Calculations on La₄Si₂Sb (I4̄2d) with r²SCAN yield a unit-cell parameter a of 9.494 Å and a lattice parameter c of 9.437 Å. Calculations on the point defect In_{Ti} in ordered Hf₀.₅Ti₀.₅Se₁.₅Te₀.₅ (P2₁/m) (substituted fraction x = 1/4) with r²SCAN (remark: doubtful: the average over energy may be far from the value at the Fermi level itself, and can even change the other way) yield a density of states within about 0.4 eV of the Fermi energy of 0.256 states/eV per atom. With MACE-MPA-0 (machine-learned potential), we obtain for a neutral K-on-Ac antisite in KAcCl4 (P4/mmm) (24-atom cell, from the pure elements) a formation energy E_f of 6.50 eV. Calculations on Ni₅Ge (Cmmm) with PBEsol+SOC yield a magnetic moment per atom of 0.10 μB per atom.